First-principles data

[DFT (PBEsol)] Ag3BiS4 [I-42m]: E_f = -0.05 eV atom⁻¹